Relaxed structures from a DFT study of these cases:
- WF6 adsorbed on a full inhibitor layer of aniline (bound by aniline → C6H6N* + ½ H2; 2.7 per nm²) on bare W(110)
- the reaction WF6 → WF5* + F* at a full inhibitor layer of aniline (bound by aniline → C6H6N* + ½ H2; 2.7 per nm²) on bare W(110)
- the reaction [C6H6N]* + WF6 → F* + [C6H6N]WF5* at a full inhibitor layer of aniline (bound by aniline → C6H6N* + ½ H2; 2.7 per nm²) on bare W(110)
- WF6 adsorbed on a full inhibitor layer of aniline (bound by aniline → C6H6N* + ½ H2; 2.7 per nm²), less one molecule per cell, on bare W(110)
- the reaction WF6 → WF5* + F* at a full inhibitor layer of aniline (bound by aniline → C6H6N* + ½ H2; 2.7 per nm²), less one molecule per cell, on bare W(110)

They can include metastable forms and reference structures, such as a clean host or a free molecule. Learned potentials proposed many of the starting structures, and made any amorphous part.

A slab (C24F6H24N4W85), relaxed in r2SCAN+rVV10 with the first 42 atoms held:
143
Lattice="12.9382 0 0 -5.9863 11.47 0 0 0 27.5" pbc="T T F"
W 3.862 0.273 6
W 11.586 0.819 6
W 6.373 1.365 6
W 1.159 1.912 6
W 8.883 2.458 6
W 3.669 3.004 6
W -1.545 3.55 6
W 6.179 4.096 6
W 0.965 4.643 6
W 8.69 5.189 6
W 3.476 5.735 6
W -1.738 6.281 6
W 5.986 6.827 6
W 0.772 7.374 6
W 8.497 7.92 6
W 3.283 8.466 6
W -1.931 9.012 6
W 5.793 9.558 6
W 0.579 10.104 6
W -4.635 10.651 6
W 3.09 11.197 6
W 0 0 8.235
W 7.724 0.546 8.235
W 2.51 1.092 8.235
W 10.235 1.639 8.235
W 5.021 2.185 8.235
W -0.193 2.731 8.235
W 7.531 3.277 8.235
W 2.317 3.823 8.235
W 10.042 4.37 8.235
W 4.828 4.916 8.235
W -0.386 5.462 8.235
W 7.338 6.008 8.235
W 2.124 6.554 8.235
W -3.09 7.101 8.235
W 4.635 7.647 8.235
W -0.579 8.193 8.235
W 7.145 8.739 8.235
W 1.931 9.285 8.235
W -3.283 9.832 8.235
W 4.441 10.378 8.235
W -0.772 10.924 8.235
W 3.872 0.272 10.443
W 0.759 7.401 10.434
W 3.288 8.451 10.443
W 0.59 10.107 10.432
W 3.115 11.171 10.419
W 11.591 0.842 10.461
W 6.352 1.364 10.465
W 1.152 1.917 10.527
W 8.889 2.463 10.481
W 3.637 3.011 10.478
W -1.549 3.553 10.455
W 6.2 4.075 10.46
W 0.963 4.647 10.497
W 8.696 5.184 10.478
W 3.459 5.743 10.484
W -1.752 6.29 10.481
W 5.996 6.82 10.46
W 8.493 7.921 10.493
W -1.934 9.022 10.485
W 5.809 9.553 10.517
W -4.629 10.652 10.506
W 7.853 0.529 12.586
W 10.259 1.715 12.606
W 4.845 4.867 12.629
W -0.387 5.519 12.567
W 7.298 5.993 12.647
W -0.602 8.248 12.631
W -3.285 9.801 12.642
W 4.405 10.416 12.58
W 2.628 1.065 12.689
W 5.032 2.159 12.656
W -0.174 2.771 12.693
W 7.506 3.28 12.723
W 9.987 4.366 12.673
W 2.07 6.565 12.663
W -3.035 7.109 12.717
W 4.622 7.631 12.708
W 7.097 8.732 12.71
W 1.923 9.243 12.666
W -0.688 10.935 12.703
W 12.786 0.011 12.82
W 2.287 3.899 12.857
N 6.291 2.161 14.363
N 2.688 5.562 14.406
N 9.937 5.703 14.443
C 6.618 0.758 14.548
N 1.014 3.133 14.467
C 4.059 5.991 14.579
C -5.104 10.39 14.621
C -3.752 11.055 14.578
C 8.033 0.474 14.745
C 1.017 1.734 14.696
C 2.448 10.533 14.678
C 2.287 1.042 14.804
C 5.02 4.932 14.812
H 9.03 5.495 14.848
C 5.8 7.72 14.821
C 1.49 9.464 14.844
C 0.064 9.827 14.768
C -0.383 11.213 14.85
C 6.429 5.304 14.859
C 6.837 6.677 14.872
C 4.396 7.372 14.874
C -0.222 1.087 15.011
H -0.678 6.982 14.991
H 7.875 9.366 14.999
H 3.468 10.336 15.029
H -2.967 10.506 15.107
C 6.671 11.148 15.063
H 5.996 2.623 15.224
H 0.641 3.687 15.237
H -0.622 9.103 15.212
H 8.638 1.182 15.303
H 11.876 1.693 15.333
H 7.098 4.589 15.331
H 2.188 5.437 15.284
H 6.037 8.647 15.328
H 4.67 4.07 15.364
C -2.038 5.388 15.437
H 7.744 6.922 15.416
H 3.69 8.007 15.393
H 4.752 0.015 15.465
H 3.016 1.457 15.49
H 1.752 8.616 15.467
H 5.833 10.653 15.533
C -0.852 6.106 15.606
H 9.721 3.756 16.187
C 10.639 4.322 16.316
C 0.046 5.768 16.622
H 0.935 6.371 16.771
F 4.48 2.426 16.886
F 3.014 4.618 17.213
C -1.406 3.993 17.32
C -0.222 4.714 17.483
F 1.968 2.266 17.665
H -1.632 3.173 17.992
W 3.474 3.161 18.32
H 0.462 4.471 18.284
F 4.988 4.085 18.866
F 3.916 1.701 19.373
F 2.453 3.9 19.692

A slab (C24F6H24N4W85), relaxed in r2SCAN+rVV10 with the first 42 atoms held:
143
Lattice="12.9382 0 0 -5.9863 11.47 0 0 0 27.5" pbc="T T F"
W 3.862 0.273 6
W 11.586 0.819 6
W 6.373 1.365 6
W 1.159 1.912 6
W 8.883 2.458 6
W 3.669 3.004 6
W -1.545 3.55 6
W 6.179 4.096 6
W 0.965 4.643 6
W 8.69 5.189 6
W 3.476 5.735 6
W -1.738 6.281 6
W 5.986 6.827 6
W 0.772 7.374 6
W 8.497 7.92 6
W 3.283 8.466 6
W -1.931 9.012 6
W 5.793 9.558 6
W 0.579 10.104 6
W -4.635 10.651 6
W 3.09 11.197 6
W 0 0 8.235
W 7.724 0.546 8.235
W 2.51 1.092 8.235
W 10.235 1.639 8.235
W 5.021 2.185 8.235
W -0.193 2.731 8.235
W 7.531 3.277 8.235
W 2.317 3.823 8.235
W 10.042 4.37 8.235
W 4.828 4.916 8.235
W -0.386 5.462 8.235
W 7.338 6.008 8.235
W 2.124 6.554 8.235
W -3.09 7.101 8.235
W 4.635 7.647 8.235
W -0.579 8.193 8.235
W 7.145 8.739 8.235
W 1.931 9.285 8.235
W -3.283 9.832 8.235
W 4.441 10.378 8.235
W -0.772 10.924 8.235
W 3.872 0.272 10.443
W 0.76 7.402 10.435
W 3.286 8.452 10.444
W 0.59 10.108 10.432
W 3.115 11.17 10.418
W 11.592 0.841 10.46
W 6.352 1.364 10.465
W 1.153 1.916 10.527
W 8.889 2.463 10.48
W 3.638 3.011 10.478
W -1.548 3.553 10.454
W 6.2 4.076 10.46
W 0.963 4.647 10.497
W 8.696 5.184 10.477
W 3.459 5.744 10.485
W -1.752 6.29 10.48
W 5.996 6.82 10.46
W 8.492 7.921 10.492
W -1.934 9.022 10.484
W 5.809 9.553 10.517
W -4.628 10.652 10.506
W 7.854 0.53 12.584
W 10.261 1.712 12.605
W 4.847 4.867 12.63
W -0.387 5.518 12.566
W 7.299 5.992 12.646
W -0.602 8.247 12.63
W -3.285 9.8 12.643
W 4.407 10.415 12.578
W 2.631 1.064 12.69
W 5.033 2.158 12.656
W -0.173 2.77 12.693
W 7.508 3.28 12.721
W 9.989 4.366 12.672
W 2.07 6.565 12.664
W -3.036 7.108 12.716
W 4.62 7.631 12.709
W 7.099 8.731 12.71
W 1.921 9.245 12.674
W -0.687 10.933 12.701
W 12.79 0.009 12.821
W 2.286 3.899 12.858
N 6.293 2.16 14.363
N 2.686 5.561 14.408
N 9.941 5.704 14.442
N 1.013 3.129 14.467
C 6.626 0.76 14.551
C 4.058 5.99 14.579
C -5.095 10.386 14.622
C -3.744 11.053 14.58
C 8.04 0.479 14.746
C 1.019 1.729 14.694
C 2.456 10.539 14.69
C 2.291 1.041 14.804
C 5.017 4.931 14.813
C 5.801 7.718 14.822
C 0.076 9.827 14.769
C -0.375 11.213 14.847
C 6.426 5.3 14.857
H 9.037 5.492 14.851
C 6.837 6.673 14.871
C 4.397 7.37 14.875
C 1.501 9.47 14.855
C -0.218 1.081 15.011
H -0.698 7.015 14.995
H 7.885 9.362 14.999
H 3.477 10.343 15.04
H -2.96 10.508 15.116
C 6.679 11.142 15.063
H 5.998 2.624 15.222
H 0.641 3.682 15.239
H -0.61 9.102 15.211
H 8.649 1.194 15.292
H 11.879 1.685 15.334
H 7.096 4.583 15.324
H 2.185 5.44 15.286
H 6.039 8.643 15.33
H 4.668 4.068 15.365
C -2.029 5.396 15.432
H 7.743 6.916 15.416
H 3.693 8.003 15.399
H 4.758 0.013 15.46
H 3.018 1.458 15.491
H 1.764 8.619 15.474
H 5.841 10.643 15.532
C -0.853 6.131 15.604
H 9.756 3.742 16.174
C 10.666 4.321 16.305
C 0.051 5.802 16.617
H 0.931 6.418 16.769
F 4.475 2.421 16.88
F 3.038 4.628 17.237
C -1.374 4.002 17.308
C -0.2 4.74 17.473
F 1.95 2.287 17.635
H -1.587 3.177 17.978
W 3.467 3.144 18.319
H 0.487 4.504 18.273
F 4.991 4.031 18.897
F 3.875 1.654 19.343
F 2.449 3.872 19.699

A slab (C24F6H24N4W85, net moment 0.7 μB), relaxed in r2SCAN+rVV10 with the first 42 atoms held:
143
Lattice="12.9382 0 0 -5.9863 11.47 0 0 0 27.5" pbc="T T F"
W 3.862 0.273 6
W 11.586 0.819 6
W 6.373 1.365 6
W 1.159 1.912 6
W 8.883 2.458 6
W 3.669 3.004 6
W -1.545 3.55 6
W 6.179 4.096 6
W 0.965 4.643 6
W 8.69 5.189 6
W 3.476 5.735 6
W -1.738 6.281 6
W 5.986 6.827 6
W 0.772 7.374 6
W 8.497 7.92 6
W 3.283 8.466 6
W -1.931 9.012 6
W 5.793 9.558 6
W 0.579 10.104 6
W -4.635 10.651 6
W 3.09 11.197 6
W 0 0 8.235
W 7.724 0.546 8.235
W 2.51 1.092 8.235
W 10.235 1.639 8.235
W 5.021 2.185 8.235
W -0.193 2.731 8.235
W 7.531 3.277 8.235
W 2.317 3.823 8.235
W 10.042 4.37 8.235
W 4.828 4.916 8.235
W -0.386 5.462 8.235
W 7.338 6.008 8.235
W 2.124 6.554 8.235
W -3.09 7.101 8.235
W 4.635 7.647 8.235
W -0.579 8.193 8.235
W 7.145 8.739 8.235
W 1.931 9.285 8.235
W -3.283 9.832 8.235
W 4.441 10.378 8.235
W -0.772 10.924 8.235
W 3.872 0.272 10.443
W 0.759 7.402 10.435
W 3.287 8.452 10.443
W 0.59 10.107 10.432
W 3.115 11.17 10.418
W 11.591 0.842 10.46
W 6.352 1.364 10.465
W 1.152 1.917 10.527
W 8.889 2.463 10.481
W 3.638 3.011 10.477
W -1.548 3.554 10.455
W 6.2 4.075 10.46
W 0.963 4.648 10.497
W 8.696 5.184 10.478
W 3.459 5.743 10.485
W -1.752 6.29 10.481
W 5.996 6.82 10.46
W 8.492 7.921 10.492
W -1.934 9.022 10.484
W 5.809 9.553 10.517
W -4.629 10.652 10.505
W 7.855 0.53 12.585
W 10.26 1.713 12.606
W 4.846 4.868 12.629
W -0.388 5.519 12.569
W 7.298 5.993 12.646
W -0.603 8.248 12.631
W -3.286 9.801 12.643
W 4.406 10.416 12.579
W 2.63 1.064 12.688
W 5.033 2.159 12.657
W -0.173 2.77 12.694
W 7.506 3.28 12.723
W 9.987 4.366 12.672
W 2.069 6.566 12.664
W -3.036 7.109 12.715
W 4.621 7.631 12.707
W 7.098 8.731 12.711
W 1.921 9.245 12.669
W -0.687 10.934 12.701
W 12.788 0.009 12.819
W 2.289 3.898 12.855
N 6.293 2.162 14.363
N 2.689 5.563 14.403
N 9.937 5.704 14.439
C 6.621 0.761 14.549
N 1.017 3.134 14.465
C 4.06 5.993 14.576
C -5.097 10.39 14.621
C -3.746 11.056 14.579
C 8.035 0.478 14.745
C 1.022 1.734 14.694
C 2.45 10.537 14.685
C 2.292 1.043 14.802
C 5.02 4.935 14.813
H 9.032 5.498 14.849
C 5.799 7.722 14.822
C 0.068 9.83 14.771
C -0.38 11.216 14.848
C 6.428 5.306 14.86
C 6.836 6.679 14.871
C 4.396 7.373 14.873
C 1.493 9.469 14.851
C -0.217 1.088 15.008
H -0.684 6.994 14.985
H 7.881 9.367 15.001
H 3.47 10.341 15.037
H -2.963 10.51 15.114
C 6.677 11.149 15.061
H 5.982 2.618 15.222
H 0.654 3.688 15.24
H -0.618 9.107 15.216
H 8.641 1.189 15.299
H 11.882 1.693 15.335
H 7.097 4.591 15.331
H 2.2 5.421 15.285
H 6.035 8.649 15.331
H 4.67 4.074 15.367
C -2.033 5.39 15.429
H 7.743 6.924 15.414
H 3.69 8.004 15.396
H 4.755 0.02 15.462
H 3.021 1.462 15.485
H 1.755 8.62 15.473
H 5.84 10.653 15.534
C -0.848 6.112 15.595
H 9.732 3.756 16.182
C 10.65 4.323 16.307
C 0.053 5.776 16.608
F 4.482 2.414 16.805
H 0.943 6.379 16.756
F 2.983 4.643 17.162
C -1.391 3.996 17.309
C -0.208 4.721 17.468
F 1.935 2.257 17.617
H -1.613 3.177 17.982
W 3.455 3.156 18.249
H 0.481 4.478 18.266
F 4.971 4.109 18.737
F 3.868 1.651 19.259
F 2.428 3.899 19.629

A slab (C24F6H24N4W85), relaxed in r2SCAN+rVV10 with the first 42 atoms held:
143
Lattice="12.9382 0 0 -5.9863 11.47 0 0 0 27.5" pbc="T T F"
W 3.862 0.273 6
W 11.586 0.819 6
W 6.373 1.365 6
W 1.159 1.912 6
W 8.883 2.458 6
W 3.669 3.004 6
W -1.545 3.55 6
W 6.179 4.096 6
W 0.965 4.643 6
W 8.69 5.189 6
W 3.476 5.735 6
W -1.738 6.281 6
W 5.986 6.827 6
W 0.772 7.374 6
W 8.497 7.92 6
W 3.283 8.466 6
W -1.931 9.012 6
W 5.793 9.558 6
W 0.579 10.104 6
W -4.635 10.651 6
W 3.09 11.197 6
W 0 0 8.235
W 7.724 0.546 8.235
W 2.51 1.092 8.235
W 10.235 1.639 8.235
W 5.021 2.185 8.235
W -0.193 2.731 8.235
W 7.531 3.277 8.235
W 2.317 3.823 8.235
W 10.042 4.37 8.235
W 4.828 4.916 8.235
W -0.386 5.462 8.235
W 7.338 6.008 8.235
W 2.124 6.554 8.235
W -3.09 7.101 8.235
W 4.635 7.647 8.235
W -0.579 8.193 8.235
W 7.145 8.739 8.235
W 1.931 9.285 8.235
W -3.283 9.832 8.235
W 4.441 10.378 8.235
W -0.772 10.924 8.235
W 3.867 0.261 10.436
W 6.356 1.351 10.45
W 6.21 4.1 10.428
W 0.767 7.4 10.432
W 3.284 8.458 10.448
W 0.578 10.116 10.442
W 11.584 0.836 10.461
W 1.157 1.908 10.533
W 8.89 2.461 10.489
W 3.667 2.999 10.506
W -1.55 3.543 10.466
W 0.976 4.641 10.49
W 8.709 5.205 10.471
W 3.467 5.745 10.492
W -1.752 6.268 10.473
W 5.993 6.831 10.465
W 8.489 7.918 10.483
W -1.936 9.013 10.471
W 5.799 9.563 10.52
W -4.631 10.652 10.495
W 3.098 11.184 10.459
W 10.216 1.685 12.623
W 5.041 2.156 12.601
W 7.496 3.326 12.552
W -0.373 5.493 12.562
W -0.603 8.159 12.605
W -3.287 9.786 12.624
W 4.377 10.447 12.627
W 7.746 0.596 12.742
W 2.622 1.028 12.717
W -0.116 2.756 12.664
W 4.895 4.841 12.654
W 7.301 6.038 12.674
W 2.085 6.551 12.665
W -3.06 7.11 12.698
W 4.627 7.631 12.716
W 7.07 8.76 12.698
W 1.916 9.253 12.669
W -0.727 10.917 12.706
W 12.784 0.016 12.83
W 10.059 4.402 12.757
W 2.311 3.882 12.874
F 10.15 2.893 14.4
N 2.643 5.556 14.428
N -2.969 5.812 14.448
N 1.066 3.09 14.455
C 0.216 9.422 14.52
C 4.026 5.944 14.595
C -5.149 10.371 14.622
C 2.421 10.514 14.62
C -3.784 11 14.575
C 1.043 1.69 14.682
C 6.316 0.398 14.755
C 2.301 0.98 14.835
C 4.939 4.836 14.827
C 6.361 5.142 14.81
C 5.851 7.583 14.829
H -0.359 8.515 14.801
C 1.651 9.287 14.791
C -0.486 10.673 14.834
C 7.79 0.389 14.857
H 9.073 5.663 14.903
C 6.845 6.495 14.882
C 4.433 7.31 14.886
C -0.223 1.076 14.991
H 7.814 9.332 14.96
H 3.457 10.482 14.985
H 5.867 1.316 15.143
H -3.018 10.414 15.087
C 6.648 11.141 15.078
H 0.706 3.657 15.216
H 7.01 4.354 15.197
H 11.88 1.692 15.308
H 2.086 5.567 15.282
H 6.129 8.497 15.342
H 4.577 3.979 15.384
H -1.189 4.117 15.433
H 3.776 7.982 15.423
H 8.892 2.031 15.454
C -2.009 6.075 15.482
H 7.711 6.687 15.511
H 1.977 8.517 15.481
H -1.308 10.66 15.541
H 5.793 10.666 15.541
H 3.02 1.362 15.553
N 8.42 1.221 15.851
C -1.095 5.1 15.876
H -2.755 8.046 15.859
C -2.023 7.299 16.155
C -0.166 5.372 16.88
C -1.093 7.571 17.149
H 0.514 4.594 17.216
F 4.074 10.935 17.253
C -0.145 6.614 17.503
F 1.491 10.842 17.534
F 9.952 2.15 17.648
H -1.098 8.534 17.646
W 8.737 0.735 17.699
H 0.576 6.826 18.282
F 7.405 1.813 18.425
F 9.266 0.394 19.482

A slab (C24H24N4W84), relaxed in r2SCAN+rVV10 with the first 42 atoms held:
136
Lattice="12.9382 0 0 -5.9863 11.47 0 0 0 25" pbc="T T F"
W 3.862 0.273 6
W 11.586 0.819 6
W 6.373 1.365 6
W 1.159 1.912 6
W 8.883 2.458 6
W 3.669 3.004 6
W -1.545 3.55 6
W 6.179 4.096 6
W 0.965 4.643 6
W 8.69 5.189 6
W 3.476 5.735 6
W -1.738 6.281 6
W 5.986 6.827 6
W 0.772 7.374 6
W 8.497 7.92 6
W 3.283 8.466 6
W -1.931 9.012 6
W 5.793 9.558 6
W 0.579 10.104 6
W -4.635 10.651 6
W 3.09 11.197 6
W 0 0 8.235
W 7.724 0.546 8.235
W 2.51 1.092 8.235
W 10.235 1.639 8.235
W 5.021 2.185 8.235
W -0.193 2.731 8.235
W 7.531 3.277 8.235
W 2.317 3.823 8.235
W 10.042 4.37 8.235
W 4.828 4.916 8.235
W -0.386 5.462 8.235
W 7.338 6.008 8.235
W 2.124 6.554 8.235
W -3.09 7.101 8.235
W 4.635 7.647 8.235
W -0.579 8.193 8.235
W 7.145 8.739 8.235
W 1.931 9.285 8.235
W -3.283 9.832 8.235
W 4.441 10.378 8.235
W -0.772 10.924 8.235
W 3.859 0.233 10.44
W 6.36 1.375 10.425
W -1.555 3.547 10.442
W 6.212 4.103 10.434
W 11.58 0.834 10.469
W 1.144 1.912 10.505
W 8.882 2.454 10.49
W 3.657 3.001 10.488
W 0.974 4.637 10.498
W 8.704 5.196 10.462
W 3.46 5.746 10.491
W -1.742 6.284 10.478
W 5.997 6.824 10.464
W 0.773 7.407 10.455
W 8.493 7.921 10.502
W 3.286 8.461 10.46
W -1.939 8.995 10.462
W 5.805 9.551 10.509
W 0.579 10.122 10.503
W -4.635 10.642 10.479
W 3.089 11.174 10.485
W 4.996 2.176 12.53
W 10.255 1.683 12.627
W 4.863 4.827 12.619
W -0.366 5.484 12.569
W -0.562 8.175 12.627
W 4.412 10.395 12.619
W -0.795 10.896 12.594
W 12.911 0.012 12.744
W 7.614 0.607 12.695
W 2.601 1.073 12.658
W -0.203 2.754 12.682
W 7.599 3.321 12.658
W 10.04 4.357 12.671
W 7.332 5.988 12.685
W 2.121 6.553 12.685
W -3.06 7.089 12.701
W 4.65 7.594 12.731
W 7.086 8.785 12.711
W -3.306 9.788 12.717
W 1.941 9.209 12.794
W 2.254 3.864 12.865
N 1.007 2.808 14.44
N 2.71 5.509 14.437
N -2.865 5.705 14.42
C 9.013 0.354 14.55
N 7.252 2.08 14.451
C 1.265 1.401 14.626
C 4.113 5.853 14.59
C 3.272 10.339 14.619
C 6.009 7.452 14.727
C 0.595 11.261 14.692
C 7.645 0.775 14.815
C 2.642 1 14.839
H 6.292 2.2 14.793
C 5.012 4.74 14.823
C 6.441 5.019 14.844
C -3.074 11.028 14.825
C 0.191 0.475 14.929
H 9.803 1.033 14.92
H 9.23 5.429 14.916
C 6.964 6.346 14.873
C 4.567 7.224 14.856
C 0.862 9.848 14.936
C -4.12 10.045 14.928
C -5.502 10.541 14.922
H 5.599 0.17 14.985
H -1.128 7.613 15.006
C 2.201 9.434 15.031
H 4.252 10.047 15.025
H 6.342 8.356 15.222
H -2.119 10.724 15.24
H 0.69 3.295 15.278
H 7.077 4.242 15.252
H 2.163 5.526 15.299
C -1.768 5.602 15.315
H 12.223 0.845 15.392
H 3.284 1.666 15.407
H 4.628 3.876 15.359
H 0.089 9.255 15.408
H 6.7 9.947 15.445
H 7.847 6.544 15.473
C -0.87 6.664 15.481
H 4.013 7.852 15.541
H 2.433 8.513 15.54
H -3.915 9.156 15.515
H 10.639 3.631 15.968
C -1.603 4.453 16.103
C 0.181 6.565 16.398
H 0.847 7.408 16.54
C -0.567 4.365 17.019
C 0.341 5.419 17.161
H -0.465 3.474 17.63
H 1.147 5.352 17.883

A slab (C24F6H24N4W85), relaxed in r2SCAN+rVV10 with the first 42 atoms held:
143
Lattice="12.9382 0 0 -5.9863 11.47 0 0 0 27.5" pbc="T T F"
W 3.862 0.273 6
W 11.586 0.819 6
W 6.373 1.365 6
W 1.159 1.912 6
W 8.883 2.458 6
W 3.669 3.004 6
W -1.545 3.55 6
W 6.179 4.096 6
W 0.965 4.643 6
W 8.69 5.189 6
W 3.476 5.735 6
W -1.738 6.281 6
W 5.986 6.827 6
W 0.772 7.374 6
W 8.497 7.92 6
W 3.283 8.466 6
W -1.931 9.012 6
W 5.793 9.558 6
W 0.579 10.104 6
W -4.635 10.651 6
W 3.09 11.197 6
W 0 0 8.235
W 7.724 0.546 8.235
W 2.51 1.092 8.235
W 10.235 1.639 8.235
W 5.021 2.185 8.235
W -0.193 2.731 8.235
W 7.531 3.277 8.235
W 2.317 3.823 8.235
W 10.042 4.37 8.235
W 4.828 4.916 8.235
W -0.386 5.462 8.235
W 7.338 6.008 8.235
W 2.124 6.554 8.235
W -3.09 7.101 8.235
W 4.635 7.647 8.235
W -0.579 8.193 8.235
W 7.145 8.739 8.235
W 1.931 9.285 8.235
W -3.283 9.832 8.235
W 4.441 10.378 8.235
W -0.772 10.924 8.235
W 3.858 0.25 10.431
W 6.358 1.367 10.43
W 6.213 4.106 10.424
W 0.763 7.411 10.445
W 3.289 8.458 10.444
W 11.581 0.827 10.466
W 1.152 1.903 10.537
W 8.89 2.457 10.497
W 3.657 3.001 10.487
W -1.555 3.533 10.475
W 0.972 4.638 10.493
W 8.716 5.204 10.469
W 3.461 5.744 10.482
W -1.745 6.272 10.483
W 5.995 6.83 10.454
W 8.493 7.921 10.485
W -1.941 8.995 10.469
W 5.802 9.562 10.514
W 0.575 10.128 10.475
W -4.631 10.647 10.496
W 3.09 11.183 10.485
W 10.191 1.653 12.644
W 5 2.185 12.562
W 7.465 3.324 12.574
W 4.883 4.848 12.628
W -0.373 5.492 12.552
W -0.569 8.194 12.633
W -3.273 9.798 12.642
W 4.394 10.406 12.638
W -0.746 10.925 12.594
W 7.666 0.661 12.735
W 2.633 1.03 12.72
W -0.131 2.729 12.669
W 10.064 4.383 12.749
W 7.327 6.03 12.666
W 2.095 6.549 12.673
W -3.055 7.097 12.71
W 4.648 7.595 12.711
W 7.087 8.753 12.683
W 1.959 9.195 12.727
W 6.809 11.465 12.847
W 2.296 3.885 12.873
F 10.064 2.903 14.354
N 2.676 5.538 14.425
N 1.037 3.109 14.451
N -2.851 5.794 14.455
C 4.07 5.895 14.582
C 3.067 10.158 14.618
C -3.688 11.048 14.615
C 0.439 11.284 14.595
C 8.878 0.154 14.748
C 1.051 1.712 14.686
C 0.61 9.806 14.654
C -5.036 10.379 14.67
C 2.333 1.043 14.838
C 4.972 4.779 14.801
C 6.399 5.078 14.756
C 5.925 7.518 14.8
C 6.904 6.42 14.862
C 4.499 7.258 14.868
C 1.929 9.276 14.89
H 5.487 0.198 15.01
C 7.564 0.674 14.965
C -0.188 1.061 15.01
H 9.253 5.512 14.968
H 7.941 9.346 15.019
H 4.008 9.777 15.026
H 7.054 4.293 15.123
H -0.199 9.238 15.104
C 6.738 11.123 15.104
H 9.685 0.714 15.205
H 0.632 3.674 15.195
H -2.896 10.525 15.16
H 11.901 1.652 15.336
H 2.133 5.536 15.288
H 6.221 8.432 15.306
H 4.616 3.928 15.372
C -1.8 5.906 15.428
H -1.857 8.034 15.421
H 6.406 2.188 15.533
H 7.777 6.582 15.487
H 3.865 7.895 15.47
H 2.026 8.389 15.501
H 3.031 1.466 15.553
H 5.908 10.619 15.581
N 7.34 1.824 15.729
H -1.66 3.803 15.789
C -1.364 7.165 15.849
C -1.263 4.773 16.048
F 8.715 4.193 16.674
C -0.381 7.292 16.826
F 9.898 1.936 16.978
C -0.281 4.903 17.026
H -0.07 8.277 17.156
W 8.158 2.528 17.379
C 0.177 6.161 17.408
H 0.1 4.015 17.519
F 6.455 3.275 17.622
F 7.848 0.877 18.199
H 0.929 6.258 18.182
F 8.598 3.123 19.111

A slab (C24F6H24N4W85), relaxed in r2SCAN+rVV10 with the first 42 atoms held:
143
Lattice="12.9382 0 0 -5.9863 11.47 0 0 0 27.5" pbc="T T F"
W 3.862 0.273 6
W 11.586 0.819 6
W 6.373 1.365 6
W 1.159 1.912 6
W 8.883 2.458 6
W 3.669 3.004 6
W -1.545 3.55 6
W 6.179 4.096 6
W 0.965 4.643 6
W 8.69 5.189 6
W 3.476 5.735 6
W -1.738 6.281 6
W 5.986 6.827 6
W 0.772 7.374 6
W 8.497 7.92 6
W 3.283 8.466 6
W -1.931 9.012 6
W 5.793 9.558 6
W 0.579 10.104 6
W -4.635 10.651 6
W 3.09 11.197 6
W 0 0 8.235
W 7.724 0.546 8.235
W 2.51 1.092 8.235
W 10.235 1.639 8.235
W 5.021 2.185 8.235
W -0.193 2.731 8.235
W 7.531 3.277 8.235
W 2.317 3.823 8.235
W 10.042 4.37 8.235
W 4.828 4.916 8.235
W -0.386 5.462 8.235
W 7.338 6.008 8.235
W 2.124 6.554 8.235
W -3.09 7.101 8.235
W 4.635 7.647 8.235
W -0.579 8.193 8.235
W 7.145 8.739 8.235
W 1.931 9.285 8.235
W -3.283 9.832 8.235
W 4.441 10.378 8.235
W -0.772 10.924 8.235
W 3.864 0.263 10.439
W 6.207 4.096 10.424
W 0.767 7.4 10.433
W 3.285 8.459 10.446
W 0.578 10.114 10.44
W 11.583 0.834 10.456
W 6.359 1.349 10.453
W 1.159 1.908 10.537
W 8.889 2.459 10.484
W 3.667 2.998 10.51
W -1.546 3.544 10.465
W 0.977 4.638 10.489
W 8.711 5.205 10.467
W 3.467 5.744 10.49
W -1.752 6.271 10.476
W 5.994 6.833 10.461
W 8.494 7.918 10.486
W -1.94 9.011 10.476
W 5.801 9.562 10.518
W -4.628 10.651 10.5
W 3.095 11.185 10.459
W 7.478 3.312 12.55
W 10.202 1.677 12.621
W 5.036 2.161 12.61
W -0.376 5.494 12.572
W 7.304 6.037 12.646
W 2.089 6.556 12.649
W -0.606 8.18 12.601
W -3.289 9.785 12.636
W 4.379 10.447 12.619
W 7.746 0.591 12.725
W 2.626 1.035 12.739
W -0.118 2.752 12.667
W 10.045 4.388 12.73
W 4.896 4.855 12.653
W -3.032 7.093 12.723
W 4.627 7.639 12.709
W 7.076 8.756 12.706
W 1.918 9.262 12.672
W -0.73 10.92 12.691
W 12.78 0.017 12.82
W 2.308 3.885 12.876
F 10.121 2.878 14.36
N 2.664 5.562 14.406
N 1.02 3.121 14.471
N 9.929 5.743 14.481
C 0.191 9.446 14.516
C 4.043 5.971 14.577
C -5.185 10.39 14.618
C -3.822 11.022 14.59
C 0.988 1.72 14.685
C 2.404 10.52 14.689
C 2.243 1.004 14.849
C 4.967 4.878 14.812
C 6.386 5.197 14.781
H 8.997 5.573 14.841
H -0.387 6.468 14.772
C 5.843 7.631 14.82
H -0.414 8.568 14.823
C 1.626 9.296 14.801
C 7.759 0.366 14.916
C 6.852 6.556 14.86
C 4.428 7.338 14.877
C -0.486 10.71 14.856
C 6.329 0.399 14.996
C -0.276 1.1 14.976
H 7.783 9.354 14.964
H 3.444 10.469 15.036
H 4.775 1.673 15.061
H -3.073 10.448 15.138
C 6.604 11.161 15.059
H 0.594 3.679 15.21
H 7.034 4.416 15.178
H 11.82 1.719 15.271
H 2.143 5.462 15.273
H 6.108 8.543 15.342
H 8.316 1.131 15.442
H 4.612 4.034 15.383
H 3.757 7.998 15.41
N 5.696 1.55 15.519
H 7.725 6.759 15.475
H 1.942 8.496 15.46
H -1.355 10.676 15.501
H 5.746 10.675 15.504
H 2.896 1.376 15.631
C -2.137 5.469 15.56
C -0.792 5.846 15.582
H 9.256 4.445 16.653
C 10.295 4.763 16.661
C 0.008 5.547 16.685
H 1.024 5.926 16.734
F 4.009 2.821 17.076
F 6.511 3.634 17.371
W 5.655 1.975 17.457
F 4.808 0.33 17.747
F 7.335 1.201 17.71
C -1.834 4.441 17.738
C -0.499 4.835 17.763
H 10.685 3.887 18.569
H 0.127 4.613 18.617
F 5.356 2.222 19.301
